First-principles data

crystal & space group & system & theory & theoretical electronic band gap [eV] \\
\hline
ordered Ta₀.₅Nb₀.₅O₂ & Cmmm & at p = 4 GPa & TPSS & 0.00 \\
ordered Hf₀.₂Ti₀.₈N & I4/m & -3% (100) biaxial strain & DFT (r2SCAN) & 0.00 \\